Computed values

Formula & Space group & System & Theory & Result & experiment \\
\hline
Zr2Ir & I4/mcm & +1.5% shear strain between [100] and [001] & hybrid DFT (HSE06) & calculated band gap Eg 0.00 eV & unstrained Zr2Ir (I4/mcm): band gap 0 eV (a metal, no gap) \\
TbRu2B2 & I4/mmm & -1.5% uniaxial strain along [110], other dimensions held & PBEsol+SOC & net magnetic moment μ 1.21 μ_B/atom & - \\